First-principles data

crystal & symmetry & case & method & surface energy [J/m²] \\
\hline
trigonal In3SbTe2 & P-3m1 & (10-10) slab, 7.5 Å film & PET-OMat-S (machine-learned potential) & 0.23 \\